Calculated properties

Task: estimate the rev-vdW-DF2//r2SCAN+rVV10 result for the reaction O-H* + CoCp(CO)2 → O-Co(CO)2* + CpH (first ligand exchange) on α-cristobalite SiO2(101) with 4.9 single silanols per nm² (1.63 nm² cell) (remark: not checked against measurements).
Answer: adsorption energy before reaction, E(adsorbed) − E(separated) -0.69 eV, energy change on going from the separated reactants to the separated products 2.01 eV, energy of reaction from isolated reactants to isolated products, at the best site identified 1.55 eV, reaction energy to the adsorbed product state, referenced to the separated reactants, before desorption 0.46 eV and energy of desorption of the gaseous product 1.56 eV

Task: estimate the HSE06-D3(BJ)//r2SCAN+rVV10 with a CCSD(T) cluster correction result for the reaction N-SiHCl2* + NH2 → N-SiCl2* + NH3 (hydrogen abstraction by a radical; following N-H* + SiHCl3 → N-SiHCl2* + HCl; the grafted Si is bonded to one NH of the surface) on β-Si3N4(0001) (NH2: 6.0/nm², NH: 6.0/nm²) (1.50 nm² cell) (remark: not checked against measurements; no other adsorption site was searched).
Answer: E(pre-reaction complex) − E(surface) − E(gas-phase reactant) -0.21 eV

Q: What does r2SCAN+rVV10 give for the etch step (*Si)2(*SiCl)SiCl + H(g) → (*Si)(*SiCl)SiHCl + *Si• (H• breaking the Si-Si back bond) on Si(100)-(2×1):Cl with one Cl on each dimer atom (1.18 nm² cell) (remark: not checked against measurements)?
A: The E_ads of the reactant prior to reaction (more negative = stronger binding) is -0.07 eV and the reaction energy relative to the separated reactants is -0.90 eV.

Task: estimate the RPBE//r2SCAN+rVV10 result for the reaction O-AlMe(OiPr)* + H2O → O-Al(OH)(OiPr)* + CH4 (co-reactant's ligand exchange; following O-H* + AlMe2(OiPr) → O-AlMe(OiPr)* + CH4; the grafted Al is bonded to two O and one OH of the surface) on hydroxylated m-HfO2(001) with 7.6 bridging OH per nm² (1.06 nm² cell) (remark: not checked against measurements).
Answer: E(pre-reaction complex) − E(surface) − E(gas-phase reactant) -0.32 eV, final-state energy with the by-product desorbed, referenced to the isolated reactants -1.53 eV, ΔE_rxn from separated reactants to products still adsorbed on the surface -1.38 eV and volatile by-product desorption energy -0.15 eV

Task: estimate the r2SCAN+rVV10 result for the etch step (*Ge)SiH2(OH) + H(g) → *Ge• + SiH3(OH)(g) (H• breaking the last Si-Ge back bond, from the Si side) on Ge(111), with one H on each top Ge atom (1.25 nm² cell) (remark: not checked against measurements).
Answer: E_ads of the reactant prior to reaction (more negative = stronger binding) -0.05 eV, energy change of reaction, separated reactants to products after desorption -1.14 eV, reaction energy to the adsorbed products, referenced to the separated reactants, excluding desorption -1.39 eV and ΔE_des of the gaseous product 0.25 eV

Q: What does r2SCAN+rVV10 give for the ligand transfer F* + BCl3 → Cl* + BFCl2, which hands Cl to a top Al atom (originally bonded to 2 O and 2 F; already with 1 Cl in place of as many F) on fluorinated α-Al2O3(0001), with 10.2 F per nm² (1.37 nm² cell) (remark: not checked against measurements; the starting surface has a lower form)?
A: The E_ads of the reactant prior to reaction (more negative = stronger binding) is -0.51 eV, the energy change of reaction, separated reactants to products after desorption is 0.68 eV, the reaction energy to the adsorbed products, referenced to the separated reactants, excluding desorption is 0.34 eV and the ΔE_des of the gaseous product is 0.34 eV.